First-principles data

wurtzite-structure ZnO with 25% of its cation sites occupied by Be (0 GPa, Zn36Be12O48 quasirandom supercell, single configuration) was studied in HSE06 (remark: not checked against measurements; functionals disagree widely), where its thickness coupling coefficient kt² equals 1.8 %.